Computed values

Within MS0, tetragonal BGeLiS4 (No. 82) is found to have a hole effective mass mh* harmonically averaged over directions of 0.665 m0.
Within HSE06, cubic AgTi (No. 221) is found to have a D(E) averaged from about 0.2 eV below to about 0.2 eV above EF of 0.555 states/eV per atom, a degree of spin polarisation around EF of -1.25 %, a maximum atom-resolved spin moment of 1.106 μ_B and a structural energy difference relative to the P4/mmm form of -107.1 meV per atom.
tetragonal BeN2Pb (No. 122) was studied in HSE03, where its theoretical band gap Eg equals 1.01 eV.
Within r²SCAN, tetragonal B4InN5 (No. 82) is found to have a lowest zone-centre optic mode frequency (negative when imaginary) of 271.7 cm-1.
rhombohedral As2Ga7P2Sb3 (No. 160) was studied in PBEsol, where its formation enthalpy equals -0.20 eV/atom.
Within TM, orthorhombic IrNb2O8Ru (No. 44) (under biaxial strain of +1.5% in the (001) plane, other dimensions fixed) is found to have a net spin moment of 0.08 μ_B/atom.
monoclinic Ag16CoRu (No. 12) was studied in PBEsol (remark: doubtful), where its formation enthalpy equals 0.20 eV/atom.
Within PET-OMAD-S (machine-learned potential), tetragonal Ba2CuInO3S (No. 129) (+4.5% [110]/[001] shear strain) is found to have a shear stress τ of 1.945 GPa.
tetragonal Al4HfIr5 (No. 123) was studied in LDA (remark: doubtful: it includes the strain energy of another functional's geometry), where its formation enthalpy equals -0.93 eV/atom.
monoclinic As2Ga2ORb2 (No. 12) (using the Rb2In2As2O cell parameters) was studied in revM11, where its threshold energy for strong absorption (10 per micrometer) equals 5.315 eV, its reflectance at 589 nm equals 12.55 %, its real refractive index (589 nm) equals 2.097, its 589 nm extinction coefficient equals 0.000, its real refractive index (193 nm) equals 2.638 and its 193 nm extinction coefficient equals 0.635.
cubic MgMnRh2 (No. 225) (using the MgTaRh2 cell parameters) was studied in HSE06, where its theoretical band gap Eg equals 0.00 eV.
Within MACE-MPA-0 (machine-learned potential), orthorhombic ordered Ba0.75Sr0.25O (No. 38) is found to have a formation enthalpy of -2.61 eV/atom.